DFT results

TiO(SO₄) (Pnma) by r2SCAN+rVV10 => ΔEf -2.25 eV/atom [measured: TiO(SO4) (phase not stated): formation enthalpy -1637 kJ/mol (298 K)]
ThNF (R3̄m) by r2SCAN+rVV10 => ΔEf -3.18 eV/atom
Ni3Sn-type Ti₃In by DFT (r2SCAN) => ΔEf -0.18 eV/atom
ordered BeTe₀.₆Se₀.₄ (I4̄m2) by r2SCAN+rVV10 => ΔEf -0.62 eV/atom
SrCo₂In₉ intermetallic (P6/mmm) by DFT (r2SCAN) => ΔEf -0.15 eV/atom
Cd3InAlO6 (R3m) by DFT (r2SCAN) => ΔEf -1.75 eV/atom
CaAuGa intermetallic (Pnma) by DFT (PBEsol) => ΔEf -0.73 eV/atom
ZnGa₂GeN₄ (I4̄2m) by r2SCAN+rVV10 => ΔEf -0.53 eV/atom
C₂N₂ (Pbca) by r2SCAN+rVV10 => ΔEf 0.72 eV/atom
Ti4GaAl5 (P4/m) by DFT (r2SCAN) => ΔEf -0.47 eV/atom
barium nickel ruthenium oxide (Ba₂NiRuO₆) (P6₃/mmc) by DFT (r2SCAN) => ΔEf -1.98 eV/atom
Gd₃NSe₃ (Pnma) by DFT (r2SCAN) => ΔEf -2.09 eV/atom
zinc beryllium telluride (ZnBe₂Te₃) (Cc) by DFT (r2SCAN) => ΔEf -0.49 eV/atom
telluronevskite (Bi₃TeSe₂) (P3̄m1) by hybrid DFT (HSE06) => ΔEf -0.28 eV/atom
MgTeO₄ (P2/c) by r2SCAN+rVV10 => ΔEf -1.84 eV/atom
barium copper germanide (Ba₂Cu₃Ge₅) (Ibam) by DFT (r2SCAN) => ΔEf -0.34 eV/atom
Ca3MgTe4 (Cmmm) by r2SCAN+rVV10 => ΔEf -1.67 eV/atom
neodymium indium carbide (Nd₃InC) (Pm3̄m) by DFT (r2SCAN) => ΔEf -0.47 eV/atom
LiIrF6 (R-3) by DFT (r2SCAN) => ΔEf -2.09 eV/atom
Sb₃AsS₆ (Pmn2₁) by r2SCAN+rVV10 => ΔEf -0.26 eV/atom
B19 TiPd by DFT (r2SCAN) => ΔEf -0.55 eV/atom
CaPtIn (Pnma) by DFT (r2SCAN) => ΔEf -0.95 eV/atom
cadmium phosphide (CdP₂) (P3̄m1) by r2SCAN+D4 => ΔEf 0.14 eV/atom
Rh4ZnSi2 (P4/mmm) by DFT (r2SCAN) => ΔEf -0.76 eV/atom
Ti4Ni2P3 (Amm2) by DFT (r2SCAN) => ΔEf -1.13 eV/atom
Y3AuAl3 (C2/m) by DFT (r2SCAN) => ΔEf -0.64 eV/atom
sodium zinc aluminum sulfide (NaZn₂AlS₄) (I4̄2m) by r2SCAN+rVV10 => ΔEf -1.14 eV/atom
KHf3Te6 (C2/m) by DFT (r2SCAN) => ΔEf -1.07 eV/atom
calcium tantalum boride (CaTaB₄) (P6/mmm) by DFT (r2SCAN) => ΔEf -0.59 eV/atom
Pd₂Bi intermetallic (Cmc2₁) by r2SCAN+rVV10 => ΔEf -0.23 eV/atom
Ca₂Si₅N₈ (Cc) by r2SCAN+rVV10 => ΔEf -1.47 eV/atom
Ca₃BN₃ (P4/mmm) by hybrid DFT (HSE06) => ΔEf -1.08 eV/atom